crystal & symmetry & method & result \\
\hline
GaPt$_2$SiSr & P4/nmm, no. 129 & r2SCAN & unscreened plasma energy of free electrons 4.79 eV; least unscreened plasma energy over polarisations 3.65 eV; lowest plasmon 14.41 eV; plasmonic quality −ε1/ε2 at 633 nm 0.81; sunlight absorbed by an opaque piece 33 %; daylight through a 10 nm film 38 % \\
Li6Ir2Ge & R-3m & r2SCAN & unscreened plasma energy of free electrons 5.38 eV; least unscreened plasma energy over polarisations 2.65 eV; lowest plasmon 14.60 eV; plasmonic quality −ε1/ε2 at 633 nm 0.06; sunlight absorbed by an opaque piece 43 %; daylight through a 10 nm film 27 % \\
MgIr4B4 & P42/nmc & r2SCAN & unscreened plasma energy of free electrons 3.94 eV; least unscreened plasma energy over polarisations 3.30 eV; sunlight absorbed by an opaque piece 48 %; daylight through a 10 nm film 22 %; width of hyperbolic range 0.00 eV; mean interband ε2 from 800 to 2500 nm 23 \\
As$_4$HfLa$_2$Sc & P2/m, no. 10 & r2SCAN & unscreened plasma energy of free electrons 3.66 eV; least unscreened plasma energy over polarisations 3.57 eV; lowest plasmon 0.92 eV; width of clear window above plasmon 0.10 eV; sunlight absorbed by an opaque piece 61 %; daylight through a 10 nm film 34 % \\
FePd$_4$V & Pmmm, no. 47 & r2SCAN & unscreened plasma energy of free electrons 4.42 eV; least unscreened plasma energy over polarisations 2.93 eV; lowest plasmon 8.94 eV; plasmonic quality −ε1/ε2 at 633 nm 0.14; sunlight absorbed by an opaque piece 34 %; daylight through a 10 nm film 13 % \\
GaPd$_2$Pt$_7$Sb$_2$ & Cmmm, no. 65 & r2SCAN & unscreened plasma energy of free electrons 3.59 eV; least unscreened plasma energy over polarisations 2.46 eV; lowest plasmon 19.65 eV; plasmonic quality −ε1/ε2 at 633 nm 0.09; sunlight absorbed by an opaque piece 38 %; daylight through a 10 nm film 14 % \\
AlPt$_3$Zn$_2$Zr$_3$ & Amm2, no. 38 & r2SCAN & unscreened plasma energy of free electrons 3.58 eV; least unscreened plasma energy over polarisations 2.15 eV; lowest plasmon 14.90 eV; sunlight absorbed by an opaque piece 44 %; daylight through a 10 nm film 19 %; width of hyperbolic range 0.00 eV \\
CrMo$_4$W$_4$ & Fmmm, no. 69 & r2SCAN & unscreened plasma energy of free electrons 7.34 eV; least unscreened plasma energy over polarisations 6.95 eV; lowest plasmon 10.90 eV; sunlight absorbed by an opaque piece 36 %; daylight through a 10 nm film 15 %; width of hyperbolic range 0.00 eV \\
GeHf$_3$Ru$_3$Si$_2$ & P$\bar{6}$2m, no. 189 & r2SCAN & unscreened plasma energy of free electrons 4.03 eV; least unscreened plasma energy over polarisations 2.17 eV; lowest plasmon 20.87 eV; sunlight absorbed by an opaque piece 45 %; daylight through a 10 nm film 20 %; width of hyperbolic range 0.36 eV \\
AsScY & I4/mmm, no. 139 & r2SCAN & unscreened plasma energy of free electrons 2.98 eV; least unscreened plasma energy over polarisations 2.22 eV; lowest plasmon 15.99 eV; sunlight absorbed by an opaque piece 58 %; daylight through a 10 nm film 48 %; width of hyperbolic range 0.00 eV \\
In$_4$PtRhSr$_2$ & Amm2, no. 38 & r2SCAN & unscreened plasma energy of free electrons 4.29 eV; least unscreened plasma energy over polarisations 3.44 eV; lowest plasmon 11.63 eV; plasmonic quality −ε1/ε2 at 633 nm 0.20; sunlight absorbed by an opaque piece 42 %; daylight through a 10 nm film 33 % \\
Sc2PtSb & Amm2 & r2SCAN & unscreened plasma energy of free electrons 3.19 eV; least unscreened plasma energy over polarisations 2.12 eV; lowest plasmon 14.40 eV; sunlight absorbed by an opaque piece 51 %; daylight through a 10 nm film 19 %; width of hyperbolic range 0.22 eV \\
NiSiTa$_4$ & I422, no. 97 & r2SCAN & unscreened plasma energy of free electrons 2.04 eV; least unscreened plasma energy over polarisations 1.87 eV; lowest plasmon 21.00 eV; sunlight absorbed by an opaque piece 44 %; daylight through a 10 nm film 24 %; width of hyperbolic range 0.00 eV \\
Ru$_3$V$_2$ & I4/mmm, no. 139 & r2SCAN & unscreened plasma energy of free electrons 3.49 eV; least unscreened plasma energy over polarisations 2.27 eV; lowest plasmon 10.63 eV; sunlight absorbed by an opaque piece 33 %; daylight through a 10 nm film 7 %; width of hyperbolic range 0.00 eV \\
Ga$_8$In$_3$Sn$_3$ & Immm, no. 71 & r2SCAN & unscreened plasma energy of free electrons 6.30 eV; least unscreened plasma energy over polarisations 5.59 eV; lowest plasmon 12.88 eV; plasmonic quality −ε1/ε2 at 633 nm 1.3; sunlight absorbed by an opaque piece 16 %; daylight through a 10 nm film 10 % \\
AsNi$_6$Te$_2$ & I4mm, no. 107 & r2SCAN & unscreened plasma energy of free electrons 4.02 eV; least unscreened plasma energy over polarisations 1.94 eV; lowest plasmon 18.67 eV; plasmonic quality −ε1/ε2 at 633 nm 0.30; sunlight absorbed by an opaque piece 41 %; daylight through a 10 nm film 36 % \\
CaZn$_4$ & Cmcm, no. 63 & r2SCAN & unscreened plasma energy of free electrons 5.68 eV; least unscreened plasma energy over polarisations 5.33 eV; lowest plasmon 11.16 eV; plasmonic quality −ε1/ε2 at 633 nm 1.2; sunlight absorbed by an opaque piece 26 %; daylight through a 10 nm film 27 % \\
ordered MgIn$_{0.5}$Ga$_{4.5}$ & P4/mmm, no. 123 & r2SCAN & unscreened plasma energy of free electrons 8.84 eV; least unscreened plasma energy over polarisations 8.22 eV; lowest plasmon 13.32 eV; plasmonic quality −ε1/ε2 at 633 nm 2.4; sunlight absorbed by an opaque piece 10 %; daylight through a 10 nm film 10 % \\
Na2TeCl5 & Cmcm & r2SCAN+rVV10 & unscreened plasma energy of free electrons 2.64 eV; least unscreened plasma energy over polarisations 0.07 eV; lowest plasmon 2.79 eV; interband onset 8.60 eV; width of clear window above plasmon 5.81 eV; sunlight absorbed by an opaque piece 64 % \\
Mg4Pt5Al & P4/mmm & r2SCAN & unscreened plasma energy of free electrons 6.02 eV; least unscreened plasma energy over polarisations 5.96 eV; lowest plasmon 17.87 eV; plasmonic quality −ε1/ε2 at 633 nm 0.55; sunlight absorbed by an opaque piece 32 %; daylight through a 10 nm film 28 % \\
CoPt$_3$ & Pm$\bar{3}$m, no. 221 & r2SCAN & unscreened plasma energy of free electrons 6.50 eV; plasmonic quality −ε1/ε2 at 633 nm 0.33; sunlight absorbed by an opaque piece 29 %; daylight through a 10 nm film 14 %; mean interband ε2 from 800 to 2500 nm 49 \\
Sc4Rh2CuAg & R-3m & r2SCAN & unscreened plasma energy of free electrons 5.35 eV; lowest plasmon 12.39 eV; plasmonic quality −ε1/ε2 at 633 nm 0.18; sunlight absorbed by an opaque piece 41 %; daylight through a 10 nm film 46 %; width of hyperbolic range 0.00 eV \\
Cr$_3$SiTi$_2$ & P6$_3$/mmc, no. 194 & r2SCAN & unscreened plasma energy of free electrons 3.71 eV; least unscreened plasma energy over polarisations 3.64 eV; lowest plasmon 20.17 eV; plasmonic quality −ε1/ε2 at 633 nm 0.03; sunlight absorbed by an opaque piece 37 %; daylight through a 10 nm film 14 % \\
CeYbSe3 & Cmcm & r2SCAN+rVV10 & unscreened plasma energy of free electrons 0.45 eV; lowest plasmon 16.30 eV; sunlight absorbed by an opaque piece 74 %; daylight through a 10 nm film 60 %; mean interband ε2 from 800 to 2500 nm 3.5 \\